Calculated properties

Within r2SCAN, Bi$_{3}$Ca$_{2}$Sr$_{2}$K$_{3}$F$_{20}$ (001) (I4$_{1}$/amd, No. 141) is found to have a surface energy of 0.30 J/m².
GaNiSi (P4/mbm, No. 127) was studied in r2SCAN, where its net magnetic moment equals 0.00 μB per atom.
Ru$_{4}$Sc$_{4}$Ba (I4/mmm, No. 139) was studied in r2SCAN, where its shear modulus equals 39 GPa and its Young's modulus equals 103 GPa.
Within r2SCAN+D4, Lu2YC (R-3m) is found to have a volume of 23.5 Å³ per atom.
HfSrN$_{2}$ (001) (P4/nmm, No. 129) was studied in r2SCAN, where its ionization potential equals 2.62 eV.
Within r2SCAN, Zn$_{6}$PdRh$_{7}$Te (Pmm2, No. 25) is found to have a bulk modulus of 184 GPa.
Within band alignment (HSE06, as a correction to r2SCAN+U), Mo$_{2}$Ra$_{3}$O$_{9}$ (010) (Cm, No. 8) (remark: a learned potential puts a cut that couldn't be used 0.25 J/m² lower) is found to have a barrier for electrons from GaAs by HSE06 of 1.27 eV, a barrier for holes from GaAs by HSE06 of 1.04 eV and a limiting barrier from GaAs by HSE06 at the most stable face of 1.04 eV.
The (011) surface of NiIrGe2 (Pmn21) (no spin) was studied in r2SCAN+rVV10, where its surface energy equals 2.00 J/m².
GaVO$_{5}$H$_{2}$ (P$\bar{1}$, No. 2) was studied in r2SCAN+rVV10, where its formation energy equals -1.90 eV per atom.
Sn$_{2}$MgCa$_{2}$Li$_{2}$Te$_{6}$ (R$\bar{3}$m, No. 166) was studied in r2SCAN, where its volume equals 29.4 Å³ per atom.
PbLi$_{2}$TeO$_{6}$ (Pnn2, No. 34) was studied in HSE06, where its calculated least direct gap equals 3.18 eV.
Within r2SCAN+U ΔSCF, scaled to measurement, CaLa2Gd2MgSi2O12 (I41/acd) is found to have an estimated energy of Ce³⁺'s lowest 4f-5d absorption of 2.68 eV.